Calculated properties

## MnFeCoNi<sub>5</sub> (space group #25)
DFT-r2SCAN results
remark: doubtful: it includes the strain energy of another functional's geometry
E<sub>f</sub>: -0.15 eV per atom

## SnGe3Se4 (space group C2/m)
B3LYP results
calculated minimum direct band gap: 0.212 eV

## HfWTe4 (space group P2/m)
DFT-r2SCAN results
remark: doubtful: it includes the strain energy of another functional's geometry
E<sub>f</sub>: -0.36 eV per atom

## TaMoS<sub>4</sub> (space group #164), biaxially strained by -0.8% in the (10-10) plane
PBE+D3(BJ) results
volume: 17.8 Å³/atom

## wurtzite aluminum nitride, +3% [11-20] uniaxial strain, lateral dimensions fixed
revPBE+D3(BJ) results
hole eff. mass (directional harmonic avg.): 0.616 m0
strain energy: 10.39 meV/atom
stress along the uniaxial loading direction (positive for tension): 10.57 GPa

## NaSbTe<sub>2</sub> (space group #166), [0001] axis strained uniaxially by +3.6%
DFT-PBEsol results
electron effective mass m*: 0.13 m0

## FeNi<sub>3</sub>B<sub>2</sub> (space group #42)
DFT-PBE results
N(E) within ~0.2 eV of E<sub>F</sub>: 0.806 states/eV per atom
spin polarization near the Fermi level: -28.98 %
maximum atom-resolved spin moment: 1.882 μB

## Ge<sub>2</sub>N<sub>2</sub>O (space group #36)
revTPSS results
calculated minimum direct band gap: 2.960 eV

## IrNi<sub>2</sub>Cu (space group #139)
optB88-vdW results
N(E) within ~0.4 eV of E<sub>F</sub>: 1.353 states/eV per atom
spin polarization near the Fermi level: -8.76 %
maximum atom-resolved spin moment: 0.407 μB

## MgCdSn2S4 (space group Amm2)
DFT-PBE results
remark: doubtful
electron effective mass m*: 1.12 m0

## MgB<sub>2</sub>Ge<sub>2</sub> (space group #58)
DFT-PBEsol results
wavenumber of the lowest-lying optical phonon at the Brillouin zone centre (negative if imaginary): 78.27 cm^-1

## Zn<sub>2</sub>Cd<sub>4</sub>SeTe<sub>5</sub> (space group #25)
DFT-r2SCAN results
volume: 31.8 Å³/atom

## Bi<sub>2</sub>InGaO<sub>6</sub> (space group #187), under an applied pressure of 3 GPa
PBE0@PBE results
calculated minimum direct band gap: 3.851 eV

## VSnS<sub>2</sub>Se<sub>2</sub>, isolated sheet
DFT-PBEsol results
unit-cell parameter a: 3.439 Å
unit cell dimension b: 6.469 Å
mean nearest-neighbor separation: 2.428 Å
thickness between the outermost atoms: 2.942 Å

## Sn<sub>2</sub>SeTe (space group #123), under an applied pressure of 1.5 GPa
DFT-PBEsol results
volume: 28.0 Å³/atom

## YScTa2O8 (space group P2), +1.6% biaxial strain in the (001) plane, other dimensions held
DFT-PBEsol results
remark: doubtful
electron effective mass m*: 2.57 m0